Computed values

ωB97M-V//r2SCAN+rVV10 run on Si(100)-2×1:H, with a single H on every dimer atom, reaction Si-H* + HfCl4 → Si-HfCl3* + HCl, surface cell area 1.18 nm² (remark: r2SCAN+rVV10 missed its lab check on barriers) finished: activation energy Ea referenced to the adsorbed state = 1.85 eV, ΔETS (vs. separated reactants) = 1.26 eV
RPBE//r2SCAN+rVV10 run on pristine W(110), reaction C6H6N* + H2O → aniline + OH* at a full inhibitor layer of aniline (bound by aniline → C6H6N* + ½ H2; 2.0 per nm²), surface cell area 1.48 nm² (remark: r2SCAN+rVV10 missed its lab check on layers' densities and losses; a higher saddle may lie on the way; includes a rearrangement of the surface; the saddle covers only part of the step; the top comes before the co-reactant splits) finished: activation energy Ea referenced to the adsorbed state = 0.38 eV
optB88-vdW//r2SCAN+rVV10 run on a-SiO2 substrate with 4.1 Si-CH3 sites per square nanometre, reaction C-H* + RuO4 → C-(RuO4·H)*, surface cell area 1.45 nm² (remark: r2SCAN+rVV10 missed its lab check on barriers; a lower, reacted state exists; may include the release of crowding strain; one patch of a glass that a learned potential made; the slab may have a lower form) finished: activation energy Ea referenced to the adsorbed state = 1.41 eV
optB88-vdW//r2SCAN+rVV10 run on amorphous Si3N4 with 4.3 NH2 and 4.3 NH per 100 Å² of surface, reaction N-H* + Ta(NMe2)5 → N-Ta(NMe2)4* + HNMe2 (Ta(NMe2)5 = pentakis(dimethylamido)tantalum), surface cell area 1.16 nm² (remark: r2SCAN+rVV10 missed its lab check on barriers; its edge-sharing tetrahedra may be unusually reactive; one patch of a glass that a learned potential made; the slab has a lower form) finished: activation energy Ea referenced to the adsorbed state = 0.65 eV, ΔETS (vs. separated reactants) = -0.62 eV